{"formula": "bixbyite In₂O₃", "case": "Ruᵢ defect", "xc": "r2SCAN with HSE06 band edges", "remark": "a lower state may be missing; a further charge may be stable", "minimum stable charge q_min [e]": 0.00}
{"formula": "Al(CH₃CH(CH₂)CH₃)Cl₂(ads) on RuAl(100) with outermost Al layer", "xc": "RPBE//rev-vdW-DF2", "remark": "the same calculation in rev-vdW-DF2 missed its lab check", "energy of adsorption (negative = exothermic) [eV]": -1.20, "ΔE_form (ref. Al(s), CH₄(g), HCl(g), H₂(g)) [eV]": -0.14}
{"formula": "Br in place of one Mo atom 2.5 Å below the Mo(111) surface", "xc": "BEEF-vdW on rescaled rev-vdW-DF2 geometries", "remark": "the same calculation in rev-vdW-DF2 missed its lab check on pure metals", "Br-for-Mo substitutional energy with μ(Br) = E(HBr, gas) − ½E(H₂, gas) and μ(Mo) = E(solid Mo) per atom [eV]": 4.43, "segregation energy E_seg with respect to the same type of site at a depth of 5.2 Å (negative if this site is favoured) [eV]": 0.26}
{"formula": "m-HfO₂", "case": "F_O-V_Hf, charge -3, on the O site with 3 Hf at 2.04 to 2.14 Å", "xc": "r2SCAN", "O Bader charge (one atom, 2.3 Å from the defect center) [e]": -1.29, "average partial charge from Bader analysis of 2 oxygen atoms 2.4 Å away from the defect center [e]": -1.21, "Hf Bader charge (one atom, 2.7 Å from the defect center) [e]": 2.65, "O Bader charge (one atom, 2.8 Å from the defect center) [e]": -1.30, "O Bader charge (one atom, 3.0 Å from the defect center) [e]": -1.27, "Hf Bader charge (one atom, 3.0 Å from the defect center) [e]": 2.65}
{"formula": "N on S's site beside N on S's site in the same plane in free-standing monolayer 2H-MoS2", "xc": "r2SCAN+rVV10", "remark": "such values missed their lab check", "ε(2-/-) − E_v [eV]": 2.01, "E_c − ε(2-/-) [eV]": -0.24, "CTL (-1/-2) w.r.t. vacuum [eV]": -4.15}
{"formula": "isolated neutral O–Ir atom pair", "case": "lowest electronic state found, relative to the separate atoms", "xc": "scalar-relativistic ωB97M-V", "remark": "not checked against measurements", "pair potential V(r) at r = 0.2 Å [eV]": 9605.3, "pair potential V(r) at r = 0.25 Å [eV]": 5915.7, "pair potential V(r) at r = 0.3 Å [eV]": 3832.8, "pair potential V(r) at r = 0.35 Å [eV]": 2555.7, "pair potential V(r) at r = 0.4 Å [eV]": 1765.4, "pair potential V(r) at r = 0.45 Å [eV]": 1258.0}
{"formula": "otherwise clean Si(001)-(2×1) surface", "case": "reaction AsH2* → AsH* + H* (decomposition of an adsorbed fragment; the group's H moves to a surface Si atom that is bonded to its site, and its As atom bonds to a surface Si atom that is bonded to its site) at neighbouring atoms of two dimers in one row (Si-AsH2 and Si-H), 2.36 nm² cell", "xc": "transition-state theory on r2SCAN+rVV10", "remark": "this method missed its lab check on barriers; a state with two lone dangling bonds may have a lower, spin-polarized form; the reference surface isn't in its lowest form", "log10 k (k in s⁻¹) at 400 °C": 9.1, "log10 k (k in s⁻¹) at 600 °C": 9.9, "log10 k (k in s⁻¹) at 800 °C": 10.3, "log10 k (k in s⁻¹) at 1000 °C": 10.7}
{"formula": "Al₀.₈₃Sc₀.₁₇N (wurtzite), Ga content 33.3% of cation sites", "case": "stress-free, one quasi-random Al24Ga16Sc8N48 cell, single domain", "xc": "r2SCAN", "remark": "not checked against measurements", "e33 [C/m²]": 1.51, "e31 [C/m²]": -0.57, "e15 [C/m²]": -0.29, "e31,f piezoelectric coefficient of a substrate-clamped film [C/m²]": -1.15}
{"formula": "isolated neutral Ne–Hf atom pair", "case": "lowest electronic state found, spin-unrestricted", "xc": "scalar-relativistic LDA", "remark": "unlike r2SCAN's", "net number of unpaired spins at a separation of 1.4 Å": 2, "net number of unpaired spins at a separation of 1.5 Å": 2, "net number of unpaired spins at a separation of 1.6 Å": 2}
{"formula": "reduced-density amorphous InGaZnO₄ (ρ = 4.75 g cm⁻³)", "case": "Zn atom (bonded to 4 O; 2.57 Å from the defect) at interstitial H (charge +1; as a hydroxyl; nearest metals Zn at 2.5 Å, In at 2.6 Å, Zn at 2.6 Å, In at 2.8 Å and In at 3.0 Å)", "xc": "r2SCAN", "remark": "such values missed their lab check; a learned potential made the glass", "⁶⁷Zn C_Q [MHz]": -23.2, "η (EFG)": 0.71}
{"formula": "bare GaN(10-10)", "case": "etch step CHF3(g) → CF2 (near the surface, with no covalent bond to it) + F (on 1 Ga) + H (on 1 N) (CHF3 breaking its C-F bond), 0.99 nm² cell", "xc": "RPBE//r2SCAN+rVV10", "remark": "not checked against measurements", "E(TS) − E(adsorbed reactants) [eV]": 0.57, "barrier height relative to the separated reactants [eV]": 0.67, "reverse activation energy [eV]": 0.39, "largest energy rise from any state to a later one on the reaction profile (overall barrier) [eV]": 0.67}
{"formula": "RhCl₂* on CO-precovered Rh(211), 5.6 CO nm⁻²", "case": "1.07 nm² cell", "xc": "rev-vdW-DF2", "remark": "this method missed its lab check on clean surfaces", "reaction energy of formation from solid rhodium, gaseous HCl and gaseous H₂ [eV]": -1.94, "shift in adsorption energy vs. the clean surface (positive if weaker) [eV]": 0.48}
{"formula": "Si-terminated NbSi₂(101̄2) slab with adsorbed cyclo[CH₂CH₂CH₂CH₂CH₂]", "xc": "rev-vdW-DF2", "ΔZPE of adsorption [eV]": 0, "net Bader charge of the adsorbate [e]": -0.06, "adsorption-induced work function change at a coverage of one adsorbate per 1.53 nm² [eV]": -0.12, "highest harmonic vibrational frequency of the adsorbate [1/cm]": 2992}
{"formula": "the aqueous cleavage of the Hf-O bond of Hf(OH)3-OSi(OH)3 (a cluster model of a silicate of Hf) by HF with H3O⁺", "case": "3 further explicit waters, etchant at 1 mol/L, its parts already together, a path on which the metal first binds the new group", "xc": "r2SCAN-D4/SMD//B3LYP-D4", "remark": "this method missed its lab check; includes the metal's uptake of water; the metal may hold too few waters; forms with a further bridge, which can be much lower, were left out", "G_rel of the reactant complex (RC) at 25 °C, with the infinitely separated reactants set to zero [kJ/mol]": -85.0, "free energy of the Hf–F bond-forming transition state TS1 relative to the isolated reactants at 25 °C [kJ/mol]": -56.1, "free-energy difference at 25 °C (first intermediate, with the bond intact and a non-water entering group attached to the metal, minus separated reactants) [kJ/mol]": -123.0, "Gibbs energy ΔG of transition state 2 (transfer of hydrogen) relative to the infinitely separated reactants at 25 °C [kJ/mol]": -87.1, "second-intermediate free energy referenced to the free reactants (bond not yet broken, entering group other than water bonded to the metal, 25 °C) [kJ/mol]": -86.4, "ΔG(TS3, Hf–O cleavage) vs. separated reactants at 25 °C [kJ/mol]": -62.9}
{"formula": "La-doped m-Hf₀.₅Zr₀.₅O₂ (P21/c), 6.25 cat% La, with 1.56% compensating O vacancies", "case": "clamped to the polar phase's (111) plane at 0% biaxial strain, in its own lowest orientation, one quasi-random Hf15Zr15La2O63 cell", "xc": "r2SCAN+rVV10", "remark": "the monoclinic phase is strongly distorted", "unit-cell volume per cation site [Å3]": 33.32, "mean in-plane stress (tensile positive) [GPa]": -7.7}
{"formula": "the gas-phase dissociative ionization e⁻ + HfCl3(dmp) → HfCl2(dmp) + Cl⁺ + 2 e⁻", "case": "dmp: 3-dimethylaminopropyl", "xc": "ωB97M-V//ωB97X-D3(BJ)", "remark": "not checked against measurements", "thermodynamic threshold energy at 0 K [eV]": 18.37}
{"formula": "amorphous form of Ga₂O₃", "case": "O atom (neighbours Ga at 1.76 Å (which has 4 O), Ga at 1.84 Å (4 O), Ga at 2.31 Å (5 O); 2.77 Å from the defect) at an O vacancy (charge +2; the missing O was bonded to 3 Ga; nearest metals Ga at 2.1 Å, Ga at 2.4 Å, Ga at 3.0 Å, Ga at 3.2 Å and Ga at 3.5 Å)", "xc": "LAK with a full core hole on r2SCAN geometries", "remark": "such values missed their lab check; a learned potential made the glass; the structure isn't a minimum in HSE06; includes a lasting rearrangement of the glass", "ΔE_onset (O K-edge XAS, relative to the same atom without the defect) [eV]": -0.04, "O K-edge absorption centroid shift relative to the same atom without the defect [eV]": 0.14}
{"formula": "Li2PdIn", "sg": "F-43m", "xc": "LAK", "remark": "not checked against measurements", "combined area of the spin-up and spin-down Fermi surfaces [Å⁻²]": 34.2, "v_F (Fermi-surface average) [×10⁵ m/s]": 10.2, "density of states at the Fermi level [states/(eV atom)]": 0.346}
{"formula": "polar Pca2₁ phase of HfO₂ with 3.12 cat.% Ba and compensating vacancies on 1.56% of O sites", "case": "(111) film at -2% biaxial strain, one quasi-random Hf31BaO63 cell, single domain, axis 1 the long one and 3 along the polarization as counted from fluorite", "xc": "LDA", "remark": "not checked against measurements", "elastic constant C11 [GPa]": 445, "elastic constant C22 [GPa]": 387, "elastic constant C33 [GPa]": 366, "elastic constant C23 [GPa]": 130, "elastic constant C13 [GPa]": 145, "elastic constant C12 [GPa]": 184}
{"formula": "α-cristobalite SiO₂(101) surface with 4.9 single silanol groups per nm²", "case": "band of the torsion of OH bonded to Si (one mode per cell) at the reacting site after the step O-H* + Si(nPr)(OMe)3 → O-Si(nPr)(OMe)2* + MeOH, 1.6 nm² cell", "xc": "PBEsol", "remark": "not checked against measurements; the product may have lower forms; rough, from few k-points", "I_IR per cell (in-plane, x + y) [km/mol]": 89}
{"formula": "clean Ru(0001) surface", "case": "reaction Ru(dmbd)(CO)3 → Ru(dmbd)(CO)2* + CO* (Ru(dmbd)(CO)3 = tricarbonyl(2,3-dimethylbutadiene)ruthenium) at a full inhibitor layer of butanal (bound by butanal → C4H7O* + ½ H2; 3.8 per nm²), 1.57 nm² cell", "xc": "rev-vdW-DF2//r2SCAN+rVV10", "remark": "not checked against measurements; an unconfirmed saddle; the inhibitors move aside, over an unknown barrier; the top may be a constrained point on the way into the layer", "TS energy relative to separated reactants [eV]": 0.87, "E_TS − E_IS, with the adsorbed state as initial state (IS) [eV]": 1.37}
{"formula": "single Bi atom on suspended graphene with a hexavacancy (one C6 ring missing) whose 6 rim atoms are each saturated with one H", "xc": "HSE06+rVV10 on r2SCAN+rVV10 geometries", "remark": "not checked against measurements; assumes that the spin changes freely", "ΔE‡ for passage through the sheet, relative to the landing site [eV]": 1.86}
{"formula": "the aqueous oxidation of the Si-H bond of Si(BH3⁻)(SiH3)(OH)-H (a cluster model of silicon with boron) by H2O2", "case": "3 further explicit waters, etchant at 1 mol/L, one-step oxidation", "xc": "DLPNO-CCSD(T)/CBS//B3LYP-D4 plus ωB97M-V/SMD solvation", "remark": "this method missed its lab check; the change with temperature is unreliable; B3LYP-D4 and ωB97M-V disagree, so the saddle may be misplaced", "log10 of the Eyring rate constant per bond (s⁻¹) at 80 °C and 1 M etchant": -7.3}
{"formula": "the gas-phase dissociative electron attachment e⁻ + CrOCl4 → CrOCl3 + Cl⁻", "xc": "PBE0-D3(BJ)//ωB97X-D3(BJ)", "remark": "not checked against measurements", "thermodynamic threshold energy at 0 K [eV]": -2.82}
{"formula": "CHF₃ on hydroxylated bixbyite Y₂O₃(111) with 3.1 bridging OH per nm²", "case": "coverage 0.52 per nm², intact", "xc": "rev-vdW-DF2//r2SCAN+rVV10", "remark": "not checked against measurements", "adsorption energy, defined as E(adsorbate/surface) − E(surface) − E(free adsorbate) [eV]": -0.46}
{"formula": "gas-phase dissociation AsH2Ph⁺ → AsHPh⁺ + H", "xc": "ωB97M-V//ωB97X-D3(BJ)", "remark": "not checked against measurements", "ΔE of dissociation at 0 K [eV]": 2.08}
{"formula": "reaction TiCpCl3* → TiCl3* + (Cp)* on Si-terminated C54-TiSi2(111)", "xc": "harmonic transition-state theory on RPBE//rev-vdW-DF2", "remark": "the surface itself rearranges; DFT didn't follow the whole path", "300 °C reverse rate constant per site at unit coverages, log10(k/s⁻¹)": 1.0}
{"formula": "the gas-phase protolysis TiCl4 + CH3CH(CH3)OH → Ti(CH3CH(CH3)O)Cl3 + HCl", "xc": "ωB97M-V//ωB97X-D3(BJ)", "Eckart tunnelling correction κ for the highest-energy TS at 100 °C": 1.6, "Eckart tunnelling correction κ for the highest-energy TS at 200 °C": 1.3, "Eckart tunnelling correction κ for the highest-energy TS at 300 °C": 1.2, "Eckart tunnelling correction κ for the highest-energy TS at 400 °C": 1.2}
{"formula": "ZnEt2 adsorbed on bare Pd(111)", "case": "coverage 0.95 per nm², reacted: split into ZnC2H5 (on Pd) and C2H5 (on Pd), 1 Zn-C bond opened", "xc": "r2SCAN+rVV10", "nonlocal dispersion contribution to the adsorption energy [eV]": -0.59}
{"formula": "elementary step O₂* → 2O* on Ir(111) in the presence of 3.1 acac* per nm²", "case": "1.61 nm² cell, acac: acetylacetonate", "xc": "rev-vdW-DF2", "remark": "this method missed its lab check on clean surfaces' barriers; the layer has a lower arrangement that the search missed; the barrier may be far too high, as the path may not begin at the reactant's lowest pose; counts from the reactant's rearranged layer; the top may be too high, as its layer is in a higher form than the reactant's; the search may have missed a lower arrangement of the layer; any barrier to entering the layer is left out", "energy of the activated complex relative to the reactant in the gas phase [eV]": -1.08}
{"formula": "model 2 of the SiO₂/Si(111) interface", "case": "O atom (bonded to 2 Si at 1.62 Å with an angle of 156°; 5.4 Å into the amorphous SiO2 from the interface) in a stack", "xc": "HSE06", "remark": "one small model of the interface", "oxygen partial atomic charge (IAO scheme, ground state) [e]": -0.92}
{"formula": "pristine TiN(100)", "case": "reaction [C5H4N]* + Ru(EtCp)2 → EtCp* + [C5H4N]Ru(EtCp)* (Ru(EtCp)2 = bis(ethylcyclopentadienyl)ruthenium) at a full inhibitor layer of pyridine (bound by pyridine → C5H4N* + ½ H2; 4.5 per nm²), 1.78 nm² cell, gas at 10 Pa", "xc": "transition-state theory on r2SCAN+rVV10", "remark": "not checked against measurements; from a constrained structure, not a true saddle; the final products' energy is unknown; with estimated vibrations", "log10 of the net turnover frequency in s⁻¹ at 150 °C, neglecting competing reactions": -91.6, "log10 of the net turnover frequency in s⁻¹ at 250 °C, neglecting competing reactions": -74.3, "log10 of the net turnover frequency in s⁻¹ at 350 °C, neglecting competing reactions": -62.5}